Computed values

compound & symmetry & system & method & remark & substitution energy [eV] \\
\hline
tetragonal BaZn$_{2}$Ga$_{6}$ & P4/mmm & germanium at the gallium position (Ge$_\text{Ga}$) (10-fold site), 1 in every 24 substituted & SOGGA & doubtful: it includes the strain energy of another functional's geometry & 0.3 \\
C11b molybdenum digermanide & - & lanthanum at the molybdenum position (La$_\text{Mo}$), 1 in every 9 substituted & DFT-LDA & doubtful: it includes the strain energy of another functional's geometry & 2.5 \\
β-CoGa & - & tungsten at the gallium position (W$_\text{Ga}$), 1 in every 16 substituted & GGA-PBEsol & - & 1.0 \\
monoclinic Pd$_{2}$P$_{2}$O$_{7}$ (palladium(II) diphosphate) & C2/c & copper at the palladium position (Cu$_\text{Pd}$) (site 2 of 2), 1 in every 8 substituted & HSE06 hybrid DFT & - & -0.9 \\
tetragonal Ga$_{2}$S$_{2}$Te & I4$_{1}$md & antimony at the tellurium position (Sb$_\text{Te}$), 1 in every 8 substituted & GGA-PBEsol & - & 1.3 \\
triclinic Pb$_{7}$S$_{2}$Te$_{5}$ & P$\bar{1}$ & gallium at the lead position (Ga$_\text{Pb}$) (next to 3 S and 3 Te), 1 in every 14 substituted & r2SCAN meta-GGA & doubtful: the cells may differ in a second way, such as a distortion that only some of them made, so their differences needn't come from the stated change & 1.1 \\
MoN & P3m1 & Br substituting for N, 1 in 18 & DFT-LDA & doubtful: it includes the strain energy of another functional's geometry & 6.9 \\
C15 NbCr$_{2}$ & - & tin at the niobium position (Sn$_\text{Nb}$), 1 in every 8 substituted & BEEF-vdW & - & 0.3 \\